Computed values

formula	symmetry	case	theory	remark	result
α-cristobalite SiO2(101) surface with 4.9 single silanol groups per nm²	-	band of the Hf-Cl stretch of Cl bonded to Hf (one mode per cell) at the reacting site after the step O-HfCl3* + H2O → O-HfCl2(OH)* + HCl (earlier: HfCl4 binds at O-H and loses Cl as HCl), 1.6 nm² cell	r2SCAN+rVV10	the product may have lower forms	mean internuclear distance r of the bonds taking part in the stretch 2.338 angstrom; longitudinal interatomic force constant (Cartesian IFC) of the bond 13.3 eV/Å²
zinc-blende BAs	-	As antisite on the B site (AsB), charge +2	r²SCAN	such values missed their lab check, which had only other elements	initial-state E_B(defective) − E_B(pristine) for B 1s, averaged over 9 atoms 3.4 Å from the defect center 0.87 eV; initial-state E_B(defective) − E_B(pristine) for B 1s, averaged over 2 atoms 3.5 Å from the defect center 0.88 eV
gas-phase reaction Al(iPr-amd)Cl2 → Al(CH3)Cl2 + CH3CH(CH3)NC(CH3)NCHCH3	-	iPr-amd: N,N'-diisopropylacetamidinate	optB88-vdW//PBE0-D3(BJ)	the same calculation in ωB97M-V missed its lab check on main-group barriers; the saddle lies below the separated products; a bond opens before this saddle, over an unknown barrier	activation enthalpy of an individual reaction step at 298 K 231.3 kJ/mol
SiH2/hydroxylated α-Al2O3(0001), bridging OH density 15.3 nm⁻²	-	coverage 0.73 per nm², intact	r2SCAN+rVV10	-	energy cost of deforming the surface to its adsorbed geometry 0.44 eV; deformation energy of the adsorbate 0.01 eV; interaction energy (E_int) of the distorted fragments, adsorbate and surface -2.44 eV; ΔE_c,nl on adsorption (nonlocal dispersion term) -0.20 eV; ΔZPE_ads 0.14 eV; highest harmonic ν̃ of the adsorbate 1995 1/cm
C	No. 227	interstitial Mg atom (Mg_{i})	HSE	the carriers may be the host's own; a lower state may be missing; a further charge may be stable; this method missed its lab check	maximum stable charge state 2 e; lowest stable charge state 0.00 e
2H-WS2	P63/mmc	Ge on S's site, with the pure elements as reservoirs	rev-vdW-DF2 with HSE06 band edges	not checked against measurements	defect formation enthalpy with the Fermi energy at midgap 3.13 eV; equilibrium charge state for a mid-gap Fermi level -1 e
fluorinated (111) facet of bixbyite Y2O3 carrying 3.1 F per square nanometre	-	reaction Y* + F* + HCOOH(g) → Y(HCOO)* + HF(g) at a top Y atom (originally bonded to 3 O and 3 F), 1.94 nm² cell	RPBE//r2SCAN+rVV10	not checked against measurements; a state may be metastable	reaction energy of ligand uptake 0.56 eV
pristine Cu(111)	-	reaction C2H5S* + H2O → EtSH + OH* at a full inhibitor layer of ethanethiol (bound by EtSH → C2H5S* + ½ H2; 6.1 per nm²), 1.48 nm² cell	r2SCAN+rVV10	-	Bader partial charge on the reacting S atom in the transition-state structure -0.28 e; Bader partial charge on the reacting O atom in the transition-state structure -1.18 e; Bader partial charge on the reacting H atom in the transition-state structure 0.31 e
baddeleyite-type HfO2	-	substitutional vanadium impurity at the Hf site, charge +1, no free-carrier scattering, 1e20 defects/cm³	PBEsol (partly with r2SCAN force constants) + T-matrix and Boltzmann transport	the same calculation in r2SCAN missed its lab check on dopants that give free carriers; the defect's scattering is probably a little low; the host's anharmonic force constants fit less well than usual	average rate of phonon scattering by defects at 1.5 THz from bond-stiffness changes alone 3.1 ns⁻¹; average rate of phonon scattering by defects at 2 THz from bond-stiffness changes alone 19 ns⁻¹; average rate of phonon scattering by defects at 3 THz from bond-stiffness changes alone 68 ns⁻¹; average rate of phonon scattering by defects at 4 THz from bond-stiffness changes alone 57 ns⁻¹; average rate of phonon scattering by defects at 6 THz from bond-stiffness changes alone 73 ns⁻¹; average rate of phonon scattering by defects at 8 THz from bond-stiffness changes alone 110 ns⁻¹
Na3Pt4Ge4	I-43m	r2SCAN structure	LAK + Boltzmann transport with a constant mean free path	the same calculation in r2SCAN missed its lab check	ordinary Hall coefficient R_0 in the weak-field limit at 295 K (negative for electron-like carriers) 2.33 ×10⁻¹⁰ m³/C
4H-SiC	-	substitutional Re impurity at the Si site (ReSi), on the quasi-cubic site of Si, net spin 1 μB at charge +2 and 2 μB at charge +1	r²SCAN	one charge would lose its carrier to a band; such values missed their lab check	reorganisation energy λ for q = +2, starting at the q = +1 equilibrium geometry 0.29 eV; Huang-Rhys parameter for charge state +2, from the relaxed geometry of charge state +1 3.4; effective phonon energy at charge +2, +2/+1 configuration coordinate 76 meV; reorganisation energy λ for q = +1, starting at the q = +2 equilibrium geometry 0.30 eV; Huang-Rhys parameter for charge state +1, from the relaxed geometry of charge state +2 3.4; effective phonon energy at charge +1, +2/+1 configuration coordinate 78 meV
low-density a-InGaZnO4 (ρ = 5.53 g/cm³)	-	O atom (neighbours Ga at 1.80 Å (which has 3 O), Zn at 2.20 Å (5 O), In at 2.22 Å (5 O), In at 2.40 Å (6 O); 2.51 Å from the defect) at an O vacancy (charge +2; the missing O was bonded to 2 In, 1 Ga and 1 Zn; nearest metals Ga at 2.2 Å, In at 2.3 Å, In at 2.6 Å, Zn at 3.7 Å and Zn at 3.7 Å)	r²SCAN	not checked against measurements; a learned potential made the glass; includes a lasting rearrangement of the glass; without the cell's charged background, about 0.2 eV higher per unit of positive charge; with the core hole its sign may differ	ΔE_B(O 1s, initial state) with respect to the pristine-film O average 0.85 eV; initial-state contribution to the O 1s binding energy shift, referenced to the same atom with no defect present 0.86 eV
monolayer MoSSe (S-Mo-Se from bottom to top) on monolayer WSe2 with AbA BcB stacking	-	sites lettered from the bottom, anions in capitals, strained to a common lattice	HSE06 on r2SCAN+rVV10 geometries	not checked against measurements	valence-band maximum (VBM) at K vs. vacuum above the slab -4.814 eV; VBM weight on layer 1 from the bottom 100 %; VBM weight on layer 2 from the bottom 0.00 %; K-valley conduction band edge E_c relative to the vacuum level on the upper side -3.818 eV; layer-projected weight of the conduction band minimum (CBM) on layer 1 from the bottom 0.00 %; layer-projected weight of the conduction band minimum (CBM) on layer 2 from the bottom 100 %
VSi2	P6222	interstitial Si	r²SCAN	not checked against measurements	ΔV_m for basal-plane hops -0.2 Å^3; in-plane attempt frequency ν* (Vineyard), basal plane 25 THz; modulus of the saddle-point imaginary phonon frequency for migration perpendicular to the c axis 3.0 THz
intermediate in the aqueous cleavage of the Si-H bond of Si(GeH3)3-H (a cluster model of SiGe) by F⁻	-	3 further explicit waters, etchant at 1 mol/L, associative path; at this point: adduct	B3LYP-D4/C-PCM	-	d(Si–H) for the bond to the leaving group 1.488 angstrom; new-bond length d(Si–F) 1.935 angstrom; angle between the newly bound group and the leaving group at the reaction center 85 deg
SiN(CH3)2 adsorbate on the silicon-terminated (112) face of tetragonal-phase WSi2	-	-	r2SCAN+rVV10//rev-vdW-DF2	the same calculation in rev-vdW-DF2 missed its lab check	formation energy referenced to gas-phase CH4, NH3, SiH4 and H2 1.11 eV